Simulation summary

Within DFT-r2SCAN, Fe3PtN [Pm-3m] (species: N2) is found to have a decomposition energy per N₂ released of 0.54 eV per molecule and a relative mass loss Δm/m0 for the first N₂ release step of 3.7 %.